Computed values

| formula | method | remark | conduction-band edge of the second layer above that of the first layer [eV] |
|---|---|---|---|
| PbSn0.25Ti0.75O3/CaHfO3 on SrTiO3(001) | a dielectric-dependent hybrid with spin–orbit coupling | this method failed a lab check: barrier for electrons | 2.78 |